DFT results

Within r²SCAN with a full core hole, an O atom (neighbours Zn at 2.03 Å (which has 5 O), In at 2.04 Å (4 O), In at 2.13 Å (5 O); 2.52 Å from the defect) at an O vacancy (charge +2; the missing O was bonded to 3 In; nearest metals In at 2.2 Å, In at 2.3 Å, In at 2.6 Å, Ga at 3.3 Å and Zn at 3.7 Å) in amorphous InGaZnO4 with a low mass density of 4.75 g cm⁻³ (remark: such values missed their lab check; a learned potential made the glass; includes a lasting rearrangement of the glass) is found to have an O K-edge XAS onset shift vs. the same atom in the defect-free structure of -1.05 eV and a change in oxygen K-edge X-ray absorption centroid energy from that of the same atom without the defect of -0.15 eV.